α-cristobalite SiO2(101) surface with 4.9 single silanol groups/nm², reaction O-GaEt(OH)* + H2O → O-Ga(OH)2* + C2H6 (co-reactant's ligand exchange; following O-H* + GaEt3 → O-GaEt2* + C2H6 and then O-GaEt2* + H2O → O-GaEt(OH)* + C2H6; the grafted Ga is bonded to one O and one OH of the surface), A_cell = 1.63 nm² by transition-state theory on r2SCAN+rVV10 (remark: this method missed its lab check on barriers; a higher saddle may lie on the way) → log10 k for the surface reaction of the adsorbed reactant (k in s⁻¹, 400 °C) 0.7
monoclinic HfO2 in P21/c, pair made of tantalum on the hafnium site and carbon on the oxygen site, charge +2, spin 1/2, on the O site with 3 Hf at a mean 2.08 Å, about C1 symmetry, nucleus: Hf with 6 O at 2.06 to 2.24 Å and 1 C at 2.28 Å, 2.28 Å from the atom with the most spin by DD-PBE0 on HSE06 geometries (remark: hardly checked against measurements for such a metal; the isotropic part lacks core polarization) → isotropic hyperfine coupling constant of ¹⁷⁷Hf -13.1 MHz, ¹⁷⁷Hf anisotropic hyperfine parameter b (A∥ = a + 2b) 0.90 MHz